DFT results

Substitutional Eu on the Rb site (EuRb) (next to 8 Rb and 6 Sb) in rubidium copper antimonide Rb5CuSb2 (R-3m, no. 166) (1 in every 20 substituted) was studied in LC-ωPBE, where its net spin moment of the cell equals 8 μB and its largest spin moment on one atom equals 7.106 μB. The (100) surface of barium ruthenium iridium germanide BaRuIrGe2 (I-4m2, no. 119) (17.1-Å-thick slab) was studied in r²SCAN+SOC, where its density of states within about 0.2 eV of the Fermi level equals 0.440 states/eV per atom. A thin (001)-oriented layer of Au-Bi compound AuBi (around 12 angstroms thick, outermost gold swapped out for silver) was studied in SG4, where its work function equals 4.24 eV. Within r2SCAN meta-GGA, a thin (10-10)-oriented layer of scandium indium telluride ScInTe2 (slab thickness of about 11 Å, indexed in the ordered cell, In atoms nearest the surface replaced with Au) (remark: doubtful: the cells may differ in a second way, such as a distortion that only some of them made, so their differences needn't come from the stated change) is found to have a work function of 4.80 eV. The (10-10) surface of Rh-Sn compound Rh3Sn (P63/mmc, no. 194) (4.8-Å-thick slab) was studied in HSE06 hybrid DFT, where its density of states within about 0.2 eV of the Fermi level equals 0.548 states/eV per atom. the Y-Pd-In-Al compound Y3PdIn2Al3 (P31m, no. 157) was studied in r2SCAN meta-GGA, where its density of states within about 0.4 eV of the Fermi level equals 0.301 states/eV per atom. Within DFT (PBEsol), ReAgF6 (R-3) is found to have a density of states within about 0.4 eV of the Fermi level of 0.504 states/eV per atom, a spin polarisation near the Fermi level of 99.83 % and a largest spin moment on one atom of 1.096 μB. Rb4CdP2 (R-3m) was studied in DFT (PBEsol), where its hole mass (harmonic mean over directions) equals 1.872 m_e, its shear modulus (Hill average) equals 7.36 GPa, its Young's modulus (Hill average) equals 19.09 GPa, its elastic constant C11 equals 27.25 GPa, its elastic constant C12 equals 10.11 GPa and its elastic constant C13 equals 7.56 GPa. Within PET-OMat-S (machine-learned potential), the hafnium palladium nitride Hf7PdN8 (Cm, no. 8) (small pair separation) is found to have an interaction energy of the pair (negative for attraction) of -0.368 eV. Within HSE06 hybrid DFT, a neutral Y vacancy (VY) in Mg-Y-Pd compound MgYPd2 (P4/mmm, no. 123) (32-atom supercell) is found to have a density of states within about 0.4 eV of the Fermi level of 0.362 states/eV per atom. LaRuIrP2 (I-4m2) was studied in r2SCAN meta-GGA, where its lattice constant a equals 3.971 Å, its lattice constant c equals 11.44 Å, its density equals 9.103 g/cm³, its mean distance to the nearest neighbour equals 2.517 Å and its mean distance from P to its 4 nearest neighbours equals 2.334 Å. Within r2SCAN meta-GGA, a neutral V vacancy (12-fold site) in Ti5V8 (R-3m) (52-atom cell) is found to have a mean outward shift of the defect site's first shell of neighbours of -0.102 Å and a largest shift of a host atom of 0.617 Å. Within r2SCAN meta-GGA, the niobium telluride Nb5Te4 (I4/m, no. 87) is found to have a formation energy of -0.45 eV/atom. A neutral Al vacancy (VAl) (next to 8 Al and 2 Rh) in La-Rh-Al compound LaRhAl11 (P-1, no. 2) (26-atom host supercell, chemical potentials taken from the elemental phases) was studied in vdW-DF-cx (remark: doubtful: it includes the strain energy of another functional's geometry), where its formation energy equals 0.34 eV. Within DFT (PBEsol), Pd3In2As (Cmc21) is found to have a lowest optical phonon at the zone centre (negative if imaginary) of 17.33 cm⁻¹. Within DFT (PBEsol), Pd2Sn3 (P63/mmc) is found to have an elastic constant C33 of 172.7 GPa, an elastic constant C44 of 39.56 GPa, a Poisson's ratio (Hill average) of 0.355, a longitudinal speed of sound in a polycrystal of 4.052 km/s, a transverse speed of sound in a polycrystal of 1.920 km/s and an elastic Debye temperature of 232.6 K. Within DFT (PBEsol), Co4Ga3Al (P4/mmm) is found to have a calculated band gap of 0.00 eV. Within r2SCAN meta-GGA, Ag substituting for In in ScRhCoIn (F-43m) (1 in 8) is found to have a density of states within about 0.4 eV of the Fermi level of 0.412 states/eV per atom. TmSeO3Cl (Pnma, no. 62) was studied in TM, where its largest spin moment on one atom equals 1.889 μB. A neutral La antisite on the Al site (LaAl) (5-fold site) in lanthanum platinum aluminum silicide La2Pt4Al3Si (P-4m2, no. 115) (30-atom supercell) was studied in r2SCAN meta-GGA, where its density of states within about 0.4 eV of the Fermi level equals 0.507 states/eV per atom. Within HSE06 hybrid DFT, Sc substituting for Y (site 2 of 4) in Y6PdNi (Pmc21) (1 in 24) is found to have a calculated gap between filled and empty levels of 0.000 eV. Within DFT (PBEsol), substitutional O on the N site (ON) (site 1 of 2) in Ta4CN3 (P-6m2, no. 187) (1 in every 12 substituted) is found to have a density of states within about 0.4 eV of the Fermi level of 0.290 states/eV per atom. the Sc-Fe-Al compound Sc4FeAl3 (P4/mmm, no. 123) was studied in DFT (PBEsol), where its lowest optical phonon at the zone centre (negative if imaginary) equals 99.57 cm⁻¹. Substitutional Ni on the Ir site (NiIr) (site 2 of 2) in strontium iridium phosphide SrIr2P2 (P32, no. 145) (1 in every 18 substituted) was studied in r2SCAN meta-GGA, where its lattice constant a equals 6.717 Å, its lattice constant c equals 7.099 Å, its mean distance from the doped site to its 4 nearest neighbours equals 2.235 Å and its change in volume per atom equals -0.446 %. The (10-10) surface of AuCu (R-3m) (12.2 Å film) was studied in DFT (PBEsol), where its surface energy equals 1.31 J/m2. The (010) surface of Ag3SeF2 (Immm, no. 71) (7.7-Å-thick slab) was studied in HSE03+SOC (remark: doubtful: it includes the strain energy of another functional's geometry), where its surface energy equals 0.21 J/m2. Within optB88-vdW, the (110) surface of Au-Ag-Al compound Au4Ag3Al (P4/mmm, no. 123) (8.4-Å-thick slab) is found to have a density of states within about 0.2 eV of the Fermi level of 0.285 states/eV per atom. Within DFT (PBEsol), the (11-20) surface of calcium hafnium nitride CaHfN2 (R-3m, no. 166) (11.4-Å-thick slab) is found to have a surface energy of 2.25 J/m2. Within PET-OMAD-S (machine-learned potential), Na2CdBr2Cl2 (Cmmm) is found to have a transverse speed of sound in a polycrystal of 1.543 km/s and an elastic Debye temperature of 172.0 K. An ultrathin sheet of chromium aluminum selenide CrAlSe3 (Cmc21, no. 36) (1 monolayer) was studied in MVS, where its ionization potential equals 6.41 eV. Within DFT-LDA, the (100) surface of Mn-Co-Zn compound MnCoZn2 (I4/mmm, no. 139) (5.5-Å-thick slab) (remark: doubtful: it includes the strain energy of another functional's geometry) is found to have a surface energy of 2.51 J/m2. La2Fe2SiGe3 (Pm, no. 6) was studied in DFT (PBEsol), where its density of states within about 0.4 eV of the Fermi level equals 0.581 states/eV per atom and its energy of mixing from LaFeSi2 and LaFeGe2 in the P21/m structure equals -28.62 meV/atom.